Computed values

PET-OMat-S (machine-learned potential) gives TiSnO4 (space group Cmmm) a V/N of 11.7 Å³/atom. PET-OMat-S (machine-learned potential) gives NbTi3Si4 (space group Pmmm) (+1% biaxial strain in the (001) plane) a V/N of 15.2 Å³/atom. PET-MAD-S 1.6 (machine-learned potential) gives ordered In0.75Ga0.25P0.5As0.5 (space group Pmm2) a V/N of 25.6 Å³/atom. GFN1-xTB (tight binding) gives ordered Si0.5Sn0.5 (space group P3m1) a V/N of 27.4 Å³/atom.